Calculations on a surface Hf atom (bonded to 3 O and 4 F, and to F of the adsorbate; 2.2 Å below the adsorbate-free surface's top heavy atom) beside intact adsorbed hexafluorobutadiene on fluorinated m-HfO₂(1̄11) at a coverage of 18.3 F atoms nm⁻² (coverage 0.76 per nm²) with HSE06 ΔSCF on r2SCAN+rVV10 geometries (remark: its lab check passed, but had no case like this; the surface is metastable, as it has a lower form; its calibration, in a metal, may not carry over; less sure, as electrons probably drifted into a level that the hole pulls down; less sure for a transition metal in a compound) yield a binding energy E_b of the hafnium 4f7/2 level with respect to the vacuum level of the surface without adsorbates (calibrated to one measured line) of 25.00 eV.